SrBeAsH [No. 156] by r²SCAN -> formation energy -0.86 eV per atom